Simulation summary

compound	case	functional	remark	result
gas-phase ligand exchange between MoCl<sub>4</sub> and SiH(CH<sub>3</sub>)<sub>3</sub> to form MoHCl<sub>3</sub> and SiCl(CH<sub>3</sub>)<sub>3</sub>	-	ωB97X-D3(BJ)	-	reaction entropy at 298 K and 1 bar 11.7 J/(mol K); zero-point contribution to the reaction enthalpy -2.4 kJ/mol
Ge DB with Ge_2O backbonding near the HfO<sub>2</sub>/Ge(001) interface	0.3 Å into the Ge from interface 2, the lower (001) face of Ge against HfO2	HISS	one site in one model; the same calculation in HSE06 failed its lab check on Si and SiC	effective correlation energy U (charge 0) 0.41 eV
tetragonal (P42/nmc) HfO2 with Zr on 25% of the cation sites, with the dopants filling adjacent cation planes in turn, normal to the polar phase's a axis	stress-free, Hf24Zr8O64 cell	r2SCAN+rVV10	-	density 9.462 g/cm³; effective polar phonon frequency 157 cm-1
interstitial N<sub>2</sub> in low-density a-InGaZnO<sub>4</sub> (5.53 g/cm³)	at a site beside a void where it rests at charge 0 as an N2 molecule, with N bonded to no metal, and N bonded to no metal, Fermi level at the conduction band minimum, against N2 gas	r²SCAN	a learned potential made the glass; not checked against measurements; without dispersion; one site in one model	formation energy (charge 0) 0.92 eV